amorphous In-Ga oxide (In:Ga = 1:5), Ga atom (neighbours O at 1.82, 1.84 and 1.87 Å; H at 1.58 Å; nearest metal Ga at 3.02 Å; 1.58 Å from the defect) at an O vacancy holding one H (charge +1; as H on metal; the missing O was bonded to 3 Ga; nearest metals Ga at 1.5 Å, Ga at 1.9 Å, Ga at 3.4 Å, Ga at 3.6 Å and Ga at 3.6 Å) by r2SCAN ΔSCF (remark: not checked against measurements; a learned potential made the glass; includes a lasting rearrangement of the glass; without the cell's charged background, about 0.2 eV higher per unit of positive charge) -> core-level Ga 2p binding-energy shift (relative to its element's mean in the defect-free film) 0.29 eV
SiO2 on the polar faces of GaN, Ga atom (bonded to 3 O at 1.76 to 2.05 Å and 1 N at 1.96 Å; 1.8 Å from the defect's centre; 1.4 Å into the amorphous SiO2 from the interface at the N face (000-1) of GaN) at an O vacancy (charge +2; 1.7 Å into the amorphous SiO2 from the interface at the N face (000-1) of GaN) in a stack by HSE06 ΔSCF (remark: atoms' shifts narrowly missed their lab check; one small model of the interface; atoms move off their sites) -> core-level Ga 2p binding-energy shift (relative to the same atom without the defect) 2.69 eV